A C atom (bonded to 2 H, C and S) of intact adsorbed EtSH on bare Si(111), with adatoms and rest atoms (2×2) (coverage 0.65 per nm²) was studied in HSE06 ΔSCF on r2SCAN+rVV10 geometries (remark: not checked against measurements; the real surface's full reconstruction is left out; at best metastable, as a reacted form is lower; less sure, as electrons probably drifted into a level that the hole pulls down), where its core-level C 1s binding-energy shift relative to C bonded to 2 H, C and S in gaseous EtSH equals -0.43 eV.
Within rev-vdW-DF2, the band of the bend of OH bonded to Si (mixed with the Si-O stretch of OH bonded to Si; one mode per cell) at the reacting site before the step O-HfCl3* + MeOH → O-HfCl2(OMe)* + HCl (earlier: HfCl4 binds at O-H and loses Cl as HCl) on α-cristobalite SiO2(101) slab bearing 4.9 single silanols (≡Si-OH) per square nanometer of surface (1.6 nm² cell) (remark: such values missed their lab check in r2SCAN+rVV10) is found to have a harmonic vibrational wavenumber ν̃ of 895 cm^-1.
One impact of a neutral 25 eV He atom on rearranged amorphous Si3N4 with F and NH (incident along the normal, aimed at a point 0.1 Å from the highest Si atom, on a line that passes 0.69 Å from F 0.6 Å above the top and 0.10 Å from Si 0.8 Å below the top, slab at 0 K, depths below the host's highest atom, negative above it) was studied in r2SCAN molecular dynamics (remark: one trajectory, not a mean; a learned potential made the glass), where its projectile–nearest-atom separation at 11 fs equals 1.63 Å, its projectile–nearest-atom separation at 13.3 fs equals 1.40 Å, its projectile–nearest-atom separation at 23.9 fs equals 1.34 Å, its projectile–nearest-atom separation at 36.4 fs equals 2.77 Å, its projectile–nearest-atom separation at 44.9 fs equals 2.61 Å and its projectile–nearest-atom separation at 56.1 fs equals 3.18 Å.
Within DFT-HSE06, As on O's site in HfZrO4 (P-1) (an ordered alloy, on the 2i site with 1 Hf + 2 Zr + 1 O neighbours at a mean 2.20 Å, with the pure elements as reservoirs) (remark: an unsure finite-size correction; not checked against measurements) is found to have an E_f(q = +7, E_F = E_VBM) of -6.76 eV.
gaseous Y(SH)2 (name: bis(sulfanyl)yttrium) was studied in binary-encounter-Bethe (BEB) theory on G0W0 levels//ωB97X-D3(BJ) (remark: not checked against measurements), where its peak electron-impact TICS equals 14.7 Å² and its electron energy at the ionization cross section maximum equals 56 eV.
The titanium-sulfur pair (Ti_{Al}–S_{N}) in w-AlN (charge +1, spin 1/2, about Cs symmetry, nucleus: S with 3 Al at 2.21 Å and 1 Ti at 2.36 Å, part of the defect, 2.36 Å from the atom with the most spin) was studied in PBEsol on HSE06 geometries (remark: the isotropic part lacks core polarization), where its isotropic hyperfine parameter a for ³³S equals -7.99 MHz and its dipolar part T of the ³³S hyperfine tensor (A∥ = A_iso + 2T) equals -0.62 MHz.
Within DFT-PBEsol, the band of the Hf-N stretch of N bonded to two C and Hf (mixed with the rock of CH3 bonded to N; one mode per cell) at the reacting site after the step Hf(NMe2)4 → Hf(NMe2)3* + NMe2* on bare Ir(111) (1.0 nm² cell) (remark: not checked against measurements; the product may have lower forms) is found to have an infrared intensity per cell for polarization perpendicular to the surface of 6.7 km/mol.
H_i in a-SnO2 (charge -1, as a hydroxyl whose O is bonded to Sn at 2.04 Å, Sn at 2.09 Å, with the next O 2.3 Å from H) was studied in DFT-r2SCAN (remark: a learned potential made the glass; this method's wavenumbers just missed their lab check), where its ω(O-H), harmonic stretch equals 3592 cm^-1, its d_O-H equals 0.975 Å and its net charge on H by Bader partitioning equals 0.63 e.
Within DFT-r2SCAN, CuPd (Pm-3m, #221) (in tension along [100], other stresses relaxed) (remark: past the first instability in r2SCAN) is found to have a minimum Cu–Cu distance at maximum stress among atoms that are neighbors in the unstrained crystal of 2.88 Å, a d_max(Cu–Cu) at peak stress over the neighbour pairs of the undeformed lattice of 3.20 Å, a minimum Pd–Pd distance at maximum stress among atoms that are neighbors in the unstrained crystal of 2.88 Å, a d_max(Pd–Pd) at peak stress over the neighbour pairs of the undeformed lattice of 3.20 Å, a d_min(Cu–Pd) at peak stress (neighbor pairs of the unstrained lattice) of 2.59 Å and a d_max(Cu–Pd) at peak stress over pairs that are neighbors at zero strain of 2.59 Å.
Within DFT-HSE06, substitutional cadmium on the indium site in cubic In2O3 (on the In site with 6 O neighbours at a mean 2.19 Å, net spin 1 μB at charge 0 and 0 μB at charge -1) (remark: such values missed their lab check) is found to have an emission FWHM at 0 K for electron capture in charge state 0 of 0.43 eV.
The nitrogen-indium pair (N_{O}–In_{Hf}) in monoclinic HfO2 (charge +3, spin 1/2, on the O site with 3 Hf at a mean 2.08 Å, about C1 symmetry, nucleus: O with 4 Hf at 2.11 to 2.26 Å, 2.52 Å from the atom with the most spin) was studied in PBEsol on HSE06 geometries, where its ¹⁷O isotropic hyperfine coupling constant equals -9.11 MHz, its ¹⁷O anisotropic HFCC A_aniso (A∥ = A_iso + 2A_aniso) equals -3.66 MHz, its e²qQ/h for ¹⁷O equals -1.04 MHz and its Voronoi spin population of the atom equals 0.022 electrons.
Within PBEsol + defect scattering theory, In on Si's site near Si on Co's site in CoSi2 (Fm-3m) (remark: not checked against measurements) is found to have a dρ_0/dc (c → 0) of 8.23 μΩ cm per at.%.
Within DFT-r2SCAN, Sn segregated to the coincidence interface between Ru(0001) and N-terminated TaN(0001) in the WC structure (one solute atom per 1.01 nm², matched at 16:13 surface cells, rotated by 13.9°, TaN strained by 2.2% and 2.2%) (remark: this method missed its lab check; an idealized interface, with no sites tried inside the TaN; the fracture surfaces are metastable) is found to have a Rice-Wang change in work of separation per solute atom, solute on the TaN fracture surface (negative if embrittling) of -1.68 eV and a segregation-induced change in W_sep per unit area (solute staying on the TaN fracture surface) of -0.27 J m⁻².
Within harmonic transition-state theory on rev-vdW-DF2, the reaction Al(CH2CHCH2)Cl* → Al(CH2CHCH2)* + Cl* on Al-terminated Ni2Al3(10-11) (remark: this method missed its lab check on barriers) is found to have a log10 k_fwd (s⁻¹) at 200 °C of 10.4, a log10 k_fwd (s⁻¹) at 300 °C of 10.8, a log10 k_fwd (s⁻¹) at 400 °C of 11.0 and a 300 °C reverse rate constant per site at unit coverages, log10(k/s⁻¹) of 10.3.
interstitial H in amorphous In-Ga-Zn oxide (In:Ga:Zn = 10:1:1) (177-atom sample no. 7, Fermi level at the conduction band minimum, against ½H2) was studied in DFT-r2SCAN (remark: a learned potential made the glass; the activation energy is too high, to judge by measurements), where its E_form,min + E_mig (long-range), charge +1 equals -0.41 eV.
Within DFT-HSE06, the hydrogen-gallium pair (H_{i}–Ga_{Mg}) in B1 MgO (in its lowest form at each charge) (remark: it may have changed its form; not checked against measurements) is found to have a charge transition level ε(0/-2) relative to the VBM at +2% biaxial strain in the (001) plane, most favorable defect orientation of 6.022 eV.
Within DFT-r2SCAN, a Ga atom (bonded to 4 O; 3.61 Å from the defect) at an O vacancy holding two H (charge 0; as two H on metals; the missing O was bonded to 2 In, 1 Ga and 1 Zn; nearest metals In at 2.0 Å, Ga at 2.3 Å, Zn at 2.6 Å, In at 2.6 Å and Zn at 3.5 Å) in InGaZnO4 (amorphous, low density, 4.75 g/cm³) (remark: such values missed their lab check; a learned potential made the glass; includes a lasting rearrangement of the glass) is found to have a nuclear quadrupole coupling constant C_Q of ⁷¹Ga of 23.1 MHz and an electric-field-gradient (EFG) asymmetry η of 0.47.
PtCoO2 (R-3m) (delafossite structure, in shear on (0001) along [01-10], other stresses relaxed) was studied in RPBE, where its Cauchy shear stress τ under 21% shear deformation equals 16.7 GPa, its Cauchy shear stress τ under 24.5% shear deformation equals 19.7 GPa, its Cauchy shear stress τ under 28% shear deformation equals 22.5 GPa, its Cauchy shear stress τ under 31.5% shear deformation equals 24.9 GPa, its Cauchy shear stress τ under 35% shear deformation equals 26.0 GPa and its Cauchy shear stress τ under 35.9% shear deformation equals 25.7 GPa.
The lanthanum-gallium pair (La_{Zr}–Ga_{Zr}) in monoclinic ZrO2 (P21/c, #14) (charge -1, spin 1/2, about C1 symmetry, nucleus: Zr with 7 O at 2.03 to 2.37 Å, 2.14 Å from the atom with the most spin) was studied in PBEsol on HSE06 geometries (remark: this charge is never the stable one; the isotropic part lacks core polarization), where its anisotropic component (A∥ − A_iso)/2 of the ⁹¹Zr hyperfine tensor equals -0.59 MHz.
the reaction Al(CH3)3* → Al(CH3)2* + CH3* on Al/Ni-terminated NiAl(110) precovered with 1.2 dmap per nm² (1.64 nm² cell, dmap: 1-dimethylamino-2-propoxide) was studied in harmonic transition-state theory on rev-vdW-DF2 (remark: this method missed its lab check on clean surfaces' barriers; counts from the reactant's rearranged layer; the top may be too high, as its layer is in a higher form than the reactant's; the search may have missed a lower arrangement of the layer; may be too fast, as any rise to the separated fragments isn't counted), where its log10 of the reactive sticking probability at 300 °C, assuming no blocking by the layer equals -0.2.
an isolated slab of 12 cation layers cleaved from bulk α-Al2O3 (corundum, R-3c) along the (10-10) plane (indexed on a 4.8 × 4.8 × 13.0 Å cell, with 2 × (O replaced by 2 Cl) on each face per 62 Å² cell) was studied in PBEsol on r2SCAN+rVV10 geometries (remark: not checked against measurements), where its γ_surf (mean of both faces, relative to the crystal and free HCl and H2O at 0 K) equals 1.43 J m⁻², its ΔE vs. bulk α (corundum, R-3c) and free HCl, H2O, 0 K equals 229.2 meV per cation, its total-energy change per oxygen atom of the bare film replaced by 2 Cl, with uptake of HCl and release of H2O (exothermic if negative) equals -1.660 eV and its vacuum-level difference ΔE_vac between the two sides (absolute value) equals 0.00 eV.
A C atom (bonded to O and Mo, and to N of the surface) of intact adsorbed Mo(CO)6 on bare, unpassivated (10-10) GaN (coverage 1.01 per nm²) was studied in HSE06 ΔSCF on r2SCAN+rVV10 geometries (remark: its lab check passed, but had no case like this; less sure, as electrons probably drifted into a level that the hole pulls down), where its C 1s core-level binding energy (CLBE, from the surface's pre-adsorption vacuum level, aligned to one measured peak) equals 292.02 eV.
Within r2SCAN on HSE06 geometries, substitutional cobalt on the titanium site in anatase TiO2 (I41/amd, #141) (charge +2, spin 3/2, about C1 symmetry, nucleus: O with 3 Ti at 1.91 to 2.00 Å, 4.19 Å from the atom with the most spin) (remark: a lower, rearranged state exists) is found to have an e²qQ/h for ¹⁷O of -0.96 MHz and a Voronoi spin population of the atom of 0.033 electrons.
Within a mean-field microkinetic model on r2SCAN+rVV10//rev-vdW-DF2 (worse than guessing on published processes), ABC-type thermal ALD of Ru on Ru(0001) (A = Ru(CO)5, B = O2, C = CH3OH) (doses: 10 Pa for 2 s then 100 Pa for 10 s then 100 Pa for 10 s, with 5 s purges) (remark: this model missed its lab check; the model has no sink for the precursor's carbon, so any that stays limits growth; no sign that the precursor is stable) is found to have an upper edge of the ALD window within the scanned range of 50 to 400 °C of 125 °C.